DFT results

Calculations on ZrVNi2Ge4 (P4mm) (on the lattice of ZrTiNi2Ge4) with HSE06 yield an electronic density of states near the Fermi level (within about 0.2 eV) of 0.331 states/eV per atom, a spin polarisation near the Fermi level of 18.96 % and a largest local spin magnetic moment μ$_{spin}$ of 1.933 Bohr magnetons.
With LDA, we obtain for intermetallic TiAg$_2$In (F-43m, #216) (in the unit cell of ZrAg$_2$In) an electronic density of states near the Fermi level (within about 0.2 eV) of 0.679 states/eV per atom and an average Fermi velocity of 3.005 10⁵ m/s.
Calculations on intermetallic Mn$_2$FeAl (P4/mmm, #123) (in the unit cell of Mn$_2$FeGa) with r²SCAN (remark: doubtful: it relaxed to a cell whose proportions differ from the given one's by over 8%) yield an electronic density of states near the Fermi level (within about 0.2 eV) of 0.483 states/eV per atom, an average Fermi velocity of 3.092 10⁵ m/s, a spin polarisation near the Fermi level of -59.88 % and a largest local spin magnetic moment μ$_{spin}$ of 3.432 Bohr magnetons.
Calculations on the titanium tantalum molybdenum oxide TiTaMo$_2$O$_6$ (R3, #146) with r²SCAN yield an electronic density of states near the Fermi level (within about 0.2 eV) of 0.718 states/eV per atom.
Calculations on intermetallic Ti$_2$NbBi (P4/mmm, #123) with HSE06 yield an electronic density of states near the Fermi level (within about 0.2 eV) of 0.607 states/eV per atom, an average Fermi velocity of 4.098 10⁵ m/s, an isotropic shear modulus μ (Hill approximation) of 68.44 GPa, a polycrystalline Young's modulus (Hill) of 175.3 GPa, a single-crystal elastic constant C11 of 219.8 GPa and a single-crystal elastic constant C12 of 94.96 GPa.
With WC+SOC, we obtain for Bi2Pd (Fm-3m) an electronic density of states near the Fermi level (within about 0.2 eV) of 0.373 states/eV per atom and an average Fermi velocity of 6.605 10⁵ m/s.
With r²SCAN, we obtain for intermetallic BaPdCuGa (R3m, #160) an electronic density of states near the Fermi level (within about 0.2 eV) of 0.585 states/eV per atom and an average Fermi velocity of 5.282 10⁵ m/s.
Calculations on Au1 N2 Si1 Ti4 (P-6m2, #187) with HSE12s+SOC yield an electronic density of states near the Fermi level (within about 0.2 eV) of 0.317 states/eV per atom.
With LDA, we obtain for the yttrium niobium phosphide YNbP$_2$ (R-3m, #166) an electronic density of states near the Fermi level (within about 0.2 eV) of 0.365 states/eV per atom and an average Fermi velocity of 4.543 10⁵ m/s.
Calculations on the ruthenium germanide RuGe$_2$ (C2/m, #12) with optB88-vdW yield an electronic density of states near the Fermi level (within about 0.2 eV) of 0.245 states/eV per atom.
Calculations on RuAuZn2 (Fm-3m) (on the lattice of RuCuZn2) with PBEsol yield an electronic density of states near the Fermi level (within about 0.2 eV) of 0.335 states/eV per atom, an average Fermi velocity of 6.049 10⁵ m/s, a Drude plasma energy ħω_p averaged over directions of 5.459 eV and a directionally averaged resistivity–mean free path product of 11.77 10⁻¹⁶ Ω m².
With HSE06, we obtain for the scandium aluminum silicide ScAl$_2$Si$_2$ (P-3m1, #164) an electronic density of states near the Fermi level (within about 0.2 eV) of 0.275 states/eV per atom.
With SCAN+rVV10, we obtain for intermetallic MoPt$_2$Al (P4/mmm, #123) an electronic density of states near the Fermi level (within about 0.2 eV) of 0.641 states/eV per atom and an average Fermi velocity of 4.644 10⁵ m/s.
With r²SCAN+SOC, we obtain for C1 Ge1 Hf1 Zr1 (P-6m2, #187) an electronic density of states near the Fermi level (within about 0.2 eV) of 0.348 states/eV per atom.
With LDA, we obtain for CsZn₄BiAs₂ (P4/mmm, tetragonal) (under 2 GPa pressure) an electronic density of states near the Fermi level (within about 0.2 eV) of 0.137 states/eV per atom.
With HSE06, we obtain for intermetallic Mo$_4$CuGa (I422, #97) (in the unit cell of Ta$_4$CuGa) an electronic density of states near the Fermi level (within about 0.2 eV) of 0.455 states/eV per atom.
Calculations on intermetallic ZrRuZn (P-62m, #189) with PBEsol yield an electronic density of states near the Fermi level (within about 0.2 eV) of 0.684 states/eV per atom, an isotropic shear modulus μ (Hill approximation) of 49.87 GPa, a polycrystalline Young's modulus (Hill) of 135.7 GPa, a single-crystal elastic constant C11 of 240.6 GPa, a single-crystal elastic constant C12 of 152.1 GPa and a single-crystal elastic constant C13 of 125.8 GPa.
Calculations on intermetallic SrCu$_2$Al$_3$ (P6/mmm, #191) with MS-B86bl yield an electronic density of states near the Fermi level (within about 0.2 eV) of 0.310 states/eV per atom.
Calculations on Ge1 Hf2 Sb2 Si1 (P-4m2, #115) with PBEsol yield an electronic density of states near the Fermi level (within about 0.2 eV) of 0.329 states/eV per atom, an isotropic shear modulus μ (Hill approximation) of 87.48 GPa, a polycrystalline Young's modulus (Hill) of 209.7 GPa, a single-crystal elastic constant C11 of 198.7 GPa, a single-crystal elastic constant C12 of 74.34 GPa and a single-crystal elastic constant C13 of 66.67 GPa.
With r²SCAN, we obtain for CuAuSn (F-43m) (on the lattice of CuInSn) an electronic density of states near the Fermi level (within about 0.2 eV) of 0.369 states/eV per atom and an average Fermi velocity of 11.52 10⁵ m/s.
With PBEsol, we obtain for WC-type NbN (P-6m2, #187) (applied [11-20]–[0001] shear of +2.4%) an electronic density of states near the Fermi level (within about 0.2 eV) of 0.127 states/eV per atom, a total energy per atom referenced to zero strain of 4.477 meV per atom and a τ of 5.602 GPa.
Calculations on TaWRu4Ag2 (C2/m) with r²SCAN yield an electronic density of states near the Fermi level (within about 0.2 eV) of 0.758 states/eV per atom.
Calculations on the barium indium oxide Ba$_3$InO (Pm-3m, #221) with HSE06 yield an electronic density of states near the Fermi level (within about 0.2 eV) of 0.894 states/eV per atom.
Calculations on intermetallic Mo$_3$Co (Pm-3n, #223) with LDA yield an electronic density of states near the Fermi level (within about 0.2 eV) of 1.239 states/eV per atom, a spin polarisation near the Fermi level of -25.08 % and a largest local spin magnetic moment μ$_{spin}$ of 0.909 Bohr magnetons.
With AM05, we obtain for TiN (Pm-3m) an electronic density of states near the Fermi level (within about 0.2 eV) of 0.810 states/eV per atom.
With PBEsol, we obtain for C1 Hf3 N4 V2 (P3m1, #156) an electronic density of states near the Fermi level (within about 0.2 eV) of 0.649 states/eV per atom, a spin polarisation near the Fermi level of -9.49 % and a largest local spin magnetic moment μ$_{spin}$ of 0.229 Bohr magnetons.
Calculations on CuIn2SnBi (P3m1) with revTPSS yield an electronic density of states near the Fermi level (within about 0.2 eV) of 0.534 states/eV per atom.
With LDA (VWN), we obtain for the tantalum vanadium palladium silicide TaVPd$_2$Si$_4$ (P4/mmm, #123) an electronic density of states near the Fermi level (within about 0.2 eV) of 0.538 states/eV per atom.
Calculations on intermetallic LaPd$_4$In$_2$ (I4/mmm, #139) with AM05 yield an electronic density of states near the Fermi level (within about 0.2 eV) of 0.465 states/eV per atom.
With r²SCAN, we obtain for the titanium magnesium carbide Ti$_3$MgC (Pm-3m, #221) an electronic density of states near the Fermi level (within about 0.2 eV) of 0.556 states/eV per atom, an isotropic shear modulus μ (Hill approximation) of 105.5 GPa, a polycrystalline Young's modulus (Hill) of 252.8 GPa, a single-crystal elastic constant C11 of 297.6 GPa, a single-crystal elastic constant C12 of 60.40 GPa and a single-crystal elastic constant C44 of 97.60 GPa.
Calculations on the zirconium tin oxide ZrSn$_5$O$_3$ (P31m, #157) with optB88-vdW (remark: doubtful) yield an electronic density of states near the Fermi level (within about 0.2 eV) of 0.468 states/eV per atom.
With PBEsol, we obtain for the niobium tungsten silicide NbWSi (Fmmm, #69) (in the unit cell of HfWSi) an electronic density of states near the Fermi level (within about 0.2 eV) of 0.832 states/eV per atom, a Drude plasma energy ħω_p averaged over directions of 4.235 eV and a directionally averaged resistivity–mean free path product of 10.75 10⁻¹⁶ Ω m².